the RPA on formation and cohesion (on r2SCAN's orbitals) gives B2 TiOs (Pm-3m) an atomisation energy per atom within the random phase approximation (RPA) of 7.35 eV per atom. DFT-r2SCAN predicts that Ag2SiSe3 (P21/c, no. 14) has a compression modulus of 36 GPa.